DFT results

Compound  Symmetry  Functional  Computed least direct gap [eV]  Computed band gap with spin-orbit coupling [eV]
SrZrTeO6  P312  r2SCAN  3.50  3.43
C22H28Br2N4O2PdS2  P-1  HSE06  3.19  3.16